DFT results

PBEsol gives Mg3Sb2P4 [P-43m] a density of states within about 0.4 eV of the Fermi level of 0.245 states/eV per atom.
PBEsol predicts that Ta$_{3}$CN$_{2}$ [Amm2] has a density of states within about 0.4 eV of the Fermi level of 0.252 states/eV per atom.
LDA predicts that ScNi$_{2}$Si$_{2}$ [I4/mmm] has a density of states within about 0.4 eV of the Fermi level of 0.641 states/eV per atom.
PBE predicts that Au$_{3}$In$_{2}$GaSb$_{2}$ [Pmm2] has a density of states within about 0.4 eV of the Fermi level of 0.398 states/eV per atom and an energy of mixing from Au3In3Sb2 and Au3Ga3Sb2 in the Pmm2 structure of 6.492 meV/atom.
PBE+D3(BJ) gives a neutral S vacancy (site 2 of 7) in Nb2W2S7Se [Pm] (24-atom cell) a density of states within about 0.4 eV of the Fermi level of 0.426 states/eV per atom.
LDA predicts that alpha-stannous oxide has a density of states within about 0.4 eV of the Fermi level of 0.051 states/eV per atom.
RPBE+D3 predicts that neutral C in an interstitial position in AuTl$_{2}$ [I4/mcm] (24-site supercell) has a density of states within about 0.4 eV of the Fermi level of 0.405 states/eV per atom.
r2SCAN predicts that N replacing O (site 4 of 4) in Ru$_{3}$IrO$_{8}$ [P2/m] (dopant: N, 3.12%) has a density of states within about 0.4 eV of the Fermi level of 0.486 states/eV per atom.
vdW-DF-C09 predicts that Cl replacing C (site 1 of 2) in ε-tungsten semicarbide (sublattice concentration 1/9) has a density of states within about 0.4 eV of the Fermi level of 0.551 states/eV per atom.
PBEsol predicts that Ba$_{2}$TaSnO$_{6}$ [P4/mmm] has a density of states within about 0.4 eV of the Fermi level of 0.168 states/eV per atom, a shear modulus (Hill average) of 79.94 GPa, a Young's modulus (Hill average) of 200.5 GPa, an elastic constant C11 of 301.8 GPa, an elastic constant C12 of 83.05 GPa and an elastic constant C13 of 65.47 GPa.
PBE predicts that Nb replacing Mo in ordered W$_{0.5}$Mo$_{0.5}$C [Pmm2] (dopant: Nb, 12.5%) has a density of states within about 0.4 eV of the Fermi level of 0.228 states/eV per atom.
r2SCAN predicts that ullmannite-type PdSbS has a density of states within about 0.4 eV of the Fermi level of 0.361 states/eV per atom.